PBE predicts that CaAl2SiO6 (C2, monoclinic) has a calculated E_g^dir of 4.57 eV.
r2SCAN predicts that CaSi2CN2 (Cmc2_1, orthorhombic) has a cell volume per atom of 11.4 Å³ per atom.
r2SCAN gives TbErCl6 (P-3, trigonal) (remark: 4f moments left out) a magnetization M of 0.00 Bohr magnetons per atom.
r2SCAN gives CaNi3Pd2 (P6/mmm) an E_f of -0.21 eV per atom.
r2SCAN+U gives KMnFeF7 (C2/c, monoclinic) a density ρ of 3.15 g cm⁻³.
PBE predicts that Na3YF6 (P21/c) has a density ρ of 3.01 g cm⁻³, an energy above the lowest-energy combination of other phases of 20 meV atom⁻¹ and a cohesive energy of 4.71 eV per atom.
PBE predicts that Cs2As3 (Fmmm, orthorhombic) has an E_f of -0.47 eV per atom.
r2SCAN gives YTh2S4 (P4/mmm, tetragonal) a compression modulus of 99 GPa.
PBEsol+DMFT at 600 K, paramagnetic gives YCrO4 (I41/a) (double counting: following, kelvin: 600) a largest long-lived local moment along one axis in paramagnetic DMFT of 1.0 Bohr magnetons and a maximum DMFT instantaneous local moment √⟨m_z²⟩ of 1.80 Bohr magnetons.
r2SCAN gives LuAcWO6 (P-31c, trigonal) a density ρ of 8.29 g cm⁻³, an energy above the lowest-energy combination of other phases of 59 meV atom⁻¹ and a cohesive energy of 6.88 eV per atom.
r2SCAN predicts that Lu3BC3 (P4/mmm, tetragonal) has a density ρ of 9.79 g cm⁻³, an energy above the lowest-energy combination of other phases of 5 meV atom⁻¹, a cohesive energy of 6.64 eV per atom and a DOS at E_F of 0.24 per eV per atom.
As measured, FeSb2 (Pnnm) has a density of 8.27 g/cm³ (seinajokite, marcasite type). r2SCAN predicts that FeSb2 (Pnnm, orthorhombic) has a density ρ of 7.87 g cm⁻³, an energy above the lowest-energy combination of other phases of 74 meV atom⁻¹, a cohesive energy of 3.18 eV per atom and a DOS at E_F of 0.17 per eV per atom.
r2SCAN+rVV10 predicts that Tl2Ag3ScSe4 (P42/nnm) has a magnetization M of 0.00 Bohr magnetons per atom.
In the lab, LiBO2 (monoclinic, P21/c) shows a formation enthalpy of -2.638 eV/atom. r2SCAN gives LiBO2 (P212121) an E_f of -2.56 eV per atom.
HSE06 gives PSI3 (R3m, rhombohedral) a calculated energy gap of 2.26 eV.
r2SCAN+U gives Pr4Mn3GeO12 (P-1, triclinic) a density ρ of 6.77 g cm⁻³.
r2SCAN predicts that CaMnPb (P4/nmm, tetragonal) has a magnetization M of 0.00 Bohr magnetons per atom.
PBE predicts that KZn4SbP2 (R-3m, rhombohedral) has a calculated energy gap of 0.00 eV.
HSE06 predicts that NaHSe (Ama2, orthorhombic) has a calculated E_g^dir of 3.72 eV.
r2SCAN gives Zr3Ni4Sb4 (I-42m) a density ρ of 7.47 g cm⁻³, an energy above the lowest-energy combination of other phases of -72 meV atom⁻¹ and a cohesive energy of 4.90 eV per atom.
r2SCAN+U gives KCo3O6 (C2, monoclinic) an E_f of -1.24 eV per atom.
r2SCAN predicts that Li3Sc3Ni2Sn3 (I-4m2) has a density ρ of 5.57 g cm⁻³, a cohesive energy of 3.80 eV per atom and a DOS at E_F of 0.15 per eV per atom.
HSE06 gives Sr2PdO3 (Immm) a calculated energy gap of 2.04 eV.
r2SCAN gives Ti2TaC2 (P6_3mc, hexagonal) (remark: the magnetic order is undecided) a magnetization M of 0.15 Bohr magnetons per atom.
r2SCAN predicts that LiLaSb2 (P4/nmm, tetragonal) has a density ρ of 6.00 g cm⁻³, an energy above the lowest-energy combination of other phases of -28 meV atom⁻¹, a cohesive energy of 3.71 eV per atom and a DOS at E_F of 0.18 per eV per atom.
r2SCAN gives NiTiS3 (R-3) a maximum local magnetic moment of 1.22 Bohr magnetons, a saturation magnetic polarisation J_s of 0.00 T and an energetic preference for ferromagnetism over the lowest-lying alternative ordering of -61 meV per magnetic atom.
HSEsol gives Cs2Ba3GeCl4 (Cmmm, orthorhombic) an E_f of -1.74 eV per atom.
G0W0 from HSE06 gives CdVF4 (Cmmm) (start: HSE06) a QP energy gap E_g from HSE06-based G0W0 of 3.63 eV, a smallest direct QP gap between same-spin bands from one-shot GW on HSE06 of 3.63 eV, a spin splitting of the conduction band edge (HSE06+G0W0) of 0.20 eV and an energy separation between spin-up and spin-down valence band maxima from one-shot GW on HSE06 of 5.36 eV.
r2SCAN predicts that HgIrF6 (R-3, rhombohedral) has a maximum local magnetic moment of 0.52 Bohr magnetons, a saturation magnetic polarisation J_s of 0.00 T and an energetic preference for ferromagnetism over the lowest-lying alternative ordering of 0.0 meV per magnetic atom.
PBE predicts that La2Al2SeS5 (Pmc2_1, orthorhombic) has a calculated E_g^dir of 2.07 eV.
r2SCAN+rVV10 predicts that RbAuBr6 (F-43m, cubic) has a magnetization M of 0.00 Bohr magnetons per atom.
r2SCAN gives KCu2F7 (I4/mmm) a density ρ of 4.32 g cm⁻³ and a cohesive energy of 3.30 eV per atom.